{"compound": "aqueous [CuBr2]⁻", "system": "linear, singlet", "method": "B3LYP-D4/C-PCM with no outer waters", "Cu–Br bond length [Å]": 2.298}